First-principles data

Crystal	System	Functional	Remark	Result
amorphous SiO$_2$ surface with an OH density of 4.1 nm⁻²	reaction O-H* + MoO2Cl2 → O-MoO2Cl* + HCl at a full inhibitor layer of (dimethylamino)dimethyl(octyl)silane (bound by SiMe2(nOct)(NMe2) + H* → SiC10H23* + C2H7N; 2.8 per nm²), 1.45 nm² cell, gas at 10 Pa	transition-state theory on HSE06-D3(BJ)//r2SCAN+rVV10	not checked against measurements; an unconfirmed saddle; one patch of a glass that a learned potential made; the slab has a lower form; with estimated vibrations	Arrhenius activation energy E$_a$ with the adsorbed state as initial state, T = 400 °C 2.23 eV; log10(k/s⁻¹) from the adsorbed state at 400 °C -4.3; log10 of the back-reaction rate constant in s⁻¹ at 400 °C 9.4; log10 of the reaction probability at 400 °C -15.9
amorphous HfO2 with 6.7 OH per nm²	reaction O-H* + LaCp3 → O-La(C5H5)2* + CpH (LaCp3 = tris(cyclopentadienyl)lanthanum) at a full inhibitor layer of butanethiol (bound by BuSH + OH* → C4H9S* + H2O; 3.3 per nm²), 1.19 nm² cell, gas at 10 Pa	transition-state theory on optB88-vdW//r2SCAN+rVV10	not checked against measurements; one patch of a glass that a learned potential made; the inhibitors move aside, over an unknown barrier; with estimated vibrations	Arrhenius activation energy E$_a$ with the adsorbed state as initial state, T = 250 °C 1.70 eV; log10(k/s⁻¹) from the adsorbed state at 250 °C -3.3; log10 of the back-reaction rate constant in s⁻¹ at 250 °C 9.1; log10 of the reaction probability at 250 °C -9.3
clean (110) surface of tungsten	reaction Y(MeCp)3 → C18H20Y* + H* (by C-H scission; Y(MeCp)3 = tris(methylcyclopentadienyl)yttrium) at a full inhibitor layer of (dimethylamino)trimethylsilane (bound by SiMe3(NMe2) → SiC5H14N* + ½ H2; 2.0 per nm²), 1.48 nm² cell, gas at 10 Pa	transition-state theory on rev-vdW-DF2//r2SCAN+rVV10	not checked against measurements; the inhibitors move aside, over an unknown barrier; with estimated vibrations	Arrhenius activation energy E$_a$ with the adsorbed state as initial state, T = 250 °C 1.36 eV; log10(k/s⁻¹) from the adsorbed state at 250 °C 0.0; log10 of the back-reaction rate constant in s⁻¹ at 250 °C 6.4; log10 of the reaction probability at 250 °C -11.7
clean TiN (100) facet	reaction [C6H6N]* + WOCl4 → Cl* + [C6H6N]WOCl3 at a full inhibitor layer of aniline (bound by aniline → C6H6N* + ½ H2; 4.5 per nm²), 1.78 nm² cell, gas at 10 Pa	transition-state theory on rev-vdW-DF2//r2SCAN+rVV10	not checked against measurements; from a constrained structure, not a true saddle; the adsorbed precursor is ionized, so this holds only at about one per cell; the top may be a constrained point on the way into the layer; with estimated vibrations	Arrhenius activation energy E$_a$ with the adsorbed state as initial state, T = 400 °C 1.91 eV; log10(k/s⁻¹) from the adsorbed state at 400 °C -3.1
clean (111) surface of copper	reaction C4H3S* + H2O → thiophene + OH* at a full inhibitor layer of thiophene (bound by thiophene → C4H3S* + ½ H2; 4.7 per nm²), 1.48 nm² cell, gas at 10 Pa	transition-state theory on r2SCAN+rVV10	this method missed its lab check on layers' densities and losses; a higher saddle may lie on the way; includes a rearrangement of the surface; other bonds change too; the reference surface relaxed to a lower form; the surface rearranged as it relaxed	Arrhenius activation energy E$_a$ with the adsorbed state as initial state, T = 250 °C 0.73 eV; log₁₀ of the Arrhenius prefactor for the surface reaction starting from the adsorbed state, in s⁻¹, at 250 °C 11.1; log10(k/s⁻¹) from the adsorbed state at 250 °C 4.1